Simulation summary

the reaction SiClN(CH3)2* → SiN(CH3)2* + Cl* on Ni-terminated δ-Ni2Si(100) (axes b < a < c) by r2SCAN+rVV10//rev-vdW-DF2 (remark: the same calculation in rev-vdW-DF2 missed its lab check) → activation barrier from the adsorbed reactant 0.41 eV
inverse spinel SnZn$_2$O$_4$ (#91), copper at the zinc position (CuZn), on the 4a site with 6 O neighbours at a mean 2.13 Å by DD-RSH-CAM (remark: this charge state isn't settled) → distance from the Cu atom to its nearest neighbour, O (charge +1) 1.96 Å, displacement of the Cu atom from the lattice site (charge +1) 0.09 Å, distance from the Cu atom to its nearest neighbour, O (charge 0) 2.02 Å, displacement of the Cu atom from the lattice site (charge 0) 0.05 Å
gas-phase dissociative ionization e⁻ + Ru(EtCp)Et(CO) → RuEt(CO)⁺ (rearranged) + EtCp + 2 e⁻ by B2GP-PLYP-D3(BJ)//ωB97X-D3(BJ) (remark: not checked against measurements; a ground state's spin is unsure) → thermochemical threshold energy at 0 K 11.44 eV
freestanding (001)-oriented film of θ-phase Al$_2$O$_3$ (C2/m, 6 cation layers thick), indexed on a 11.8 × 2.9 × 5.6 Å cell, 2×1 cell, with 2 H2O taken up on each face per 34 Å² cell by r2SCAN+rVV10 (remark: not checked against measurements) → change from the bulk in the spacing between cation layers 1 and 2 (counted from the surface, mean of both faces) 0.0 %, change from the bulk in the spacing between cation layers 2 and 3 (counted from the surface, mean of both faces) 0.1 %, change from the bulk in the spacing between cation layers 3 and 4 (counted from the surface, mean of both faces) 0.1 %
GaN, sulfur at the nitrogen position (SN), charge +1, no free-carrier scattering, 1e20 defects/cm³ by r2SCAN + T-matrix and Boltzmann transport (remark: this method missed its lab check on dopants that give free carriers; the defect's scattering is probably a little low) → mean phonon-defect scattering rate from the force-constant change alone (1 THz) 0.015 ns⁻¹, mean phonon-defect scattering rate from the force-constant change alone (1.5 THz) 0.089 ns⁻¹, mean phonon-defect scattering rate from the force-constant change alone (2 THz) 0.36 ns⁻¹, mean phonon-defect scattering rate from the force-constant change alone (3 THz) 4.2 ns⁻¹, mean phonon-defect scattering rate from the force-constant change alone (4 THz) 57 ns⁻¹, mean phonon-defect scattering rate from the force-constant change alone (6 THz) 38 ns⁻¹
Cu2O(100) with 5.6 bridging OH per nm² (a model of copper's native oxide), tricarbonyl(trimethylenemethane)ruthenium adsorbed on a full inhibitor layer of acetylacetone (enol) (bound by Hacac + OH* → C5H7O2* + H2O; 2.8 per nm²), less one molecule per cell,, 1.43 nm² cell by HSE06-D3(BJ)//r2SCAN+rVV10 (remark: not checked against measurements) → molecular adsorption energy (negative if bound) -0.71 eV
reaction Ni(tmeda)Cl2* → Ni(CH3N(CH3)CH2CHN(CH3)CH3)Cl2* + H* on Al/Ni-terminated NiAl(110) precovered with 6.1 Cl per nm², 1.64 nm² cell, tmeda: tetramethylethylenediamine by rev-vdW-DF2 (remark: the layer rearranges into a higher form than its reference, and a lower one may exist; the search may have missed a lower arrangement of the layer) → C-H distance in the transition state (breaking bond) 2.04 Å, magnitude of the transition state's imaginary frequency (rigid slab) 333 cm-1, net Bader charge on the adsorbate in the transition state -0.41 e, zero-point correction to the forward barrier -0.26 eV
a-InGaZnO (In:Ga:Zn = 1:1:2), O atom (neighbours Ga at 1.88 Å (which has 4 O), Zn at 2.00 Å (4 O), In at 2.10 Å (4 O), Zn at 2.21 Å (5 O); 3.78 Å from the defect) at an O vacancy (charge +1; the missing O was bonded to 2 In and 2 Zn; nearest metals In at 2.0 Å, Zn at 2.0 Å, In at 2.5 Å, Zn at 2.6 Å and Zn at 3.5 Å) by r²SCAN (remark: not checked against measurements; a learned potential made the glass; this form is never the stable one in HSE06) → isotropic ¹⁷O hyperfine coupling -26.5 MHz, principal ¹⁷O hyperfine value (smallest in size) -18.3 MHz, principal ¹⁷O hyperfine value (middle in size) -18.5 MHz, principal ¹⁷O hyperfine value (largest in size) -42.7 MHz